Calculations on cadmium-doped AlSb (F-43m) with a dopant concentration of 2.7×10²⁰ atoms/cm³ (1.56% of the aluminum replaced) (periodic doping, neutral charge state, lattice vectors held at pristine r2SCAN+rVV10 values, SOC off) with r²SCAN (remark: not checked against measurements) yield an E_VBM − E_F of 0.105 eV and a conduction band edge energy measured from the Fermi level of 1.521 eV. Calculations on the removal of one surface atom as NH3(g) on GaN(10-10) passivated by one NH2 on each outermost Ga and one H on each outermost N, with 1.0 HCl per nm² adsorbed (0.99 nm² surface cell) with r²SCAN+rVV10 (remark: not checked against measurements; an upper bound) yield an energy cost of removal at the easiest site found, with any ligands abstracted from the surface of 0.49 eV. Calculations on P on In's site next to P on In's site in zinc-blende InP (F-43m) (charge +1, spin 1/2, about C1 symmetry, nucleus: P with 3 In at 2.55 to 2.56 Å and 1 P at 2.63 Å, with the most spin) with HSE (remark: this charge is never the stable one; the isotropic part lacks core polarization) yield a ³¹P principal hyperfine coupling constant (smallest in magnitude) of 845 MHz, a ³¹P A-tensor principal component of second-largest magnitude of 849 MHz and a largest-magnitude principal value of the ³¹P hyperfine tensor of 1122 MHz. With r²SCAN+rVV10 on rev-vdW-DF2 geometries, we obtain for an ordered monolayer of the phosphonic acid C2H7O3P (R-PO(OH)2 → RPO3H* + ½ H2, R = ethyl) on bare Ir(111) (3.93 molecules per nm², 1 per cell) (remark: this kind of calculation missed its lab check; such changes were mostly too negative) a work function difference (coated minus uncoated) of -2.02 eV. With HSE06 on r²SCAN+rVV10 geometries, we obtain for rock salt AlN with Li on 16.7% of the cation sites and Ta on 16.7% of the cation sites (stress-free, one quasi-random Al32Li8Ta8N48 cell) (remark: the same calculation in r2SCAN+rVV10 missed its lab check) a relative energy (wurtzite phase = 0) of -15.8 meV per formula unit. With RPBE on r²SCAN geometries, we obtain for Mg dissolved in hafnium (Hf) (P6_3/mmc, No. 194) (remark: the same calculation in r2SCAN missed its lab check on differences between solutes) an equilibrium vacancy-mechanism diffusion activation energy Q, measured from its lowest-energy site of 3.16 eV. With LAK on r²SCAN geometries, we obtain for a Ga atom (bonded to 5 O at 1.86 to 2.01 Å) in Ga2O3 in the amorphous phase (pristine, quenched model 5) (remark: such values missed their lab check; a learned potential made the glass) a ⁷¹Ga NMR quadrupolar coupling parameter C_Q of 17.6 MHz. Calculations on a surface O atom (bonded to 4 Mg, and to C of the adsorbate; 0.3 Å above the adsorbate-free surface's top heavy atom) beside intact adsorbed hexafluorobutadiene on bare MgO(100) surface (adsorbed at a surface density of 0.71 × 10¹⁴ per cm²) with r²SCAN+rVV10 (remark: at best metastable, as a reacted form is lower) yield a shortest O–Mg bond length of 2.15 Å, a longest O–Mg bond length of 2.36 Å and an O(surface)-C(adsorbate) bond distance of 1.35 Å. Calculations on yttrium on the zinc site in Zn4SeS3 (P-43m, No. 215) (ordered phase of the alloy) with HSE (remark: this method missed its lab check) yield a highest thermodynamically stable charge state of 1 e and a lower end of the stable charge-state range of 0.00 e. Calculations on the dissociation of [AsO2(H3SiO4)(OH)]⁻ into [AsO3(H3SiO4)]²⁻ and H⁺ in water (ligand, in any protonation state: silicate) with ωB97M-V/SMD//B3LYP-D4 with 12 explicit outer waters plus a DLPNO-CCSD(T) correction found without them (remark: the same calculation in ωB97M-V/SMD missed its lab check; the method's mean absolute error on like measurements is 1.9 log units) yield an acid dissociation exponent at 25 °C of 6.6. With RPBE, we obtain for an O dangling bond (backed by one Al) near the interface of amorphous Al2O3 on monolayer MoS2 (0.9 Å into the amorphous Al2O3 from interface 2, total charge 0, reaction: O-H + H′2 → O-H′ + HH′) (remark: one path at one site in one model; not checked against measurements) a forward reaction barrier of 1.74 eV, a back-reaction barrier, E_b,rev of 1.74 eV and a total-energy change from initial to final state of -0.01 eV. With HSE, we obtain for tantalum on the aluminum site in α-alumina (R-3c, No. 167) (charge 0, spin 1, about C3 symmetry, nucleus: Al with 6 O at 1.84 to 1.98 Å, 3.57 Å from the atom with the most spin, mean of 3 alike) (remark: the isotropic part lacks core polarization) an a_iso(²⁷Al) of 10.3 MHz and a ²⁷Al dipolar hyperfine coupling b (A_∥ = a_iso + 2b) of 0.73 MHz. Calculations on the reactant complex of the gas-phase protolysis MoH2Cp2 + CH3CH(CH3)OH → MoH(CH3CH(CH3)O)Cp2 + H2 (in the singlet electronic state) with r²SCAN-D4//ωB97X-D3(BJ) (remark: not checked against measurements) yield a relative enthalpy at 298 K (vs. separated reactants) of -29.9 kJ mol⁻¹. Calculations on a complex of a lithium interstitial defect and a gallium-on-arsenic antisite in gallium arsenide (GaAs) (lowest-energy configuration for each charge state) with HSE yield a lowest principal elastic dipole moment at charge 0 (positive sign: defect expands the lattice) of 1.3 eV, a P_2 (q = 0), elastic dipole tensor eigenvalue with P_1 ≤ P_2 ≤ P_3 (positive for expansion) of 6.5 eV and a largest eigenvalue of the defect force-dipole tensor at charge 0 (positive when the defect expands the lattice) of 8.0 eV. With r²SCAN on r²SCAN+rVV10 geometries, we obtain for a C atom (bonded to H, 2 C and Hf; one of 5 alike) of intact adsorbed HfCp(NMe2)3 on bare Cu2O(111) (coverage 0.81 per nm²) (remark: another termination may be more stable; the surface is metastable, as it has a lower form; partly dissociated, with a bond stretched by over 18%) an initial-state Bader charge of C (no core hole) of -0.16 e. With r²SCAN+rVV10, we obtain for a surface Hf atom (bonded to 5 O and N, and to Cl of the adsorbate; 1.3 Å below the adsorbate-free surface's top heavy atom) beside intact adsorbed Cl2 on aminated monoclinic HfO2(001) (bridging NH2: 3.8 nm⁻², bridging OH: 3.8 nm⁻²) (adsorbed at a surface density of 0.95 × 10¹⁴ per cm²) (remark: the surface is metastable, as it has a lower form; at best metastable, as a reacted form is lower; a bond of the surface opens) a shortest Hf–O bond length of 1.99 Å, a longest Hf–O bond length of 2.23 Å, a Hf–N bond length of 2.26 Å and a Hf(surface)-Cl(adsorbate) bond distance of 2.70 Å.